| compound | space group | system | theory | remark | result |
|---|---|---|---|---|---|
| YNiB<sub>4</sub> | I4/mmm, #139 | - | MVS | - | DOS near E<sub>F</sub> (about ±0.4 eV) 0.252 states/eV per atom |
| Ba4Mg3Ag | P4/mmm | Au substituting for Mg (14-fold site), 1 in 12 | r²SCAN+SOC | doubtful: it includes the strain energy of another functional's geometry | ΔE<sub>sub</sub> -1.13 eV |
| ZrSnS<sub>4</sub> | C2/m, #12 | two-dimensional (2D) nanosheet, 2-layer | HISS | - | electron effective mass 0.69 m₀ |
| CuAg<sub>3</sub>Br<sub>2</sub>Cl<sub>6</sub> | Cm, #8 | - | rev-vdW-DF2 | - | calculated band gap 0.00 eV |
| Ni<sub>3</sub>In<sub>2</sub>Se<sub>2</sub> | R-3m, #166 | S dopant on a Se site, substituted fraction x = 1/8 | SG4 | - | DOS near E<sub>F</sub> (about ±0.4 eV) 0.492 states/eV per atom |
| Nb<sub>5</sub>Te<sub>4</sub> | I4/m, #87 | Sn dopant on a Nb site (12-fold site), substituted fraction x = 1/15 | WC | doubtful: it includes the strain energy of another functional's geometry | ΔE<sub>sub</sub> 1.38 eV |
| LaRhGeO(100) | P4/nmm, #129 | thickness t = 6.2 Å | PBEsol+DMFT | - | largest local d moment surviving at long times in the paramagnet 0.037 μB; max. d-shell μ<sub>inst</sub> 1.201 μB; quasiparticle mass renormalization 1.045 |
| L12-ordered Fe<sub>3</sub>Pt | - | Si dopant on a Pt site, substituted fraction x = 1/8 | rMS-RPBEl | - | DOS near E<sub>F</sub> (about ±0.4 eV) 0.914 states/eV per atom; near-E<sub>F</sub> spin polarization -53.10 %; maximum spin magnetic moment on a single atom 2.807 μB |
| Ca<sub>2</sub>SnBiO<sub>6</sub> | R3, #146 | neutral Sn-on-Ca antisite defect (site 1 of 2), 30-atom simulation cell, with respect to the elemental phases | DFT (LDA) | doubtful: it includes the strain energy of another functional's geometry | defect formation energy 1.46 eV |
| ordered In<sub>0.2</sub>Al<sub>0.8</sub>P<sub>0.4</sub>As<sub>0.6</sub>(100) | Imm2, #44 | thickness t = 4.0 Å | hybrid DFT (HSE06) | - | electron affinity 3.30 eV |
| Sr<sub>2</sub>In<sub>2</sub>O<sub>5</sub> | - | (100) surface slab, slab thickness of about 14 Å, indexed in the ordered cell, Sr atoms nearest the surface replaced with Ca | HISS | - | electron affinity 2.29 eV |
| MgCd<sub>2</sub>SSe<sub>2</sub>(100) | Imm2, #44 | thickness t = 12.6 Å | hybrid DFT (HSE06) | - | calculated minimum direct energy gap 2.669 eV |
| Hf<sub>3</sub>S<sub>2</sub>SeTe<sub>3</sub> | - | neutral missing S atom in a sheet, supercell of 36 atoms | hybrid DFT (HSE06) | doubtful: the k-mesh, or the interpolation on it, may be too coarse | electron affinity 4.36 eV |
| Co<sub>5</sub>Ge<sub>3</sub>(10-11) | P6<sub>3</sub>/mcm, #193 | thickness t = 9.3 Å | DFT-PBEsol | - | DOS near E<sub>F</sub> (about ±0.2 eV) 1.066 states/eV per atom; near-E<sub>F</sub> spin polarization -49.58 %; maximum spin magnetic moment on a single atom 1.376 μB |
| HfW3Mo4N8 | Pm | C substituting for N (site 5 of 8), 6.25% C | DFT-PBEsol | - | DOS near E<sub>F</sub> (about ±0.4 eV) 0.386 states/eV per atom |
| Na2PtTe2 | Cmc21 | neutral Na vacancy (7-fold site), 30-atom cell, from the pure elements | DFT (r2SCAN) | - | defect formation energy 2.20 eV |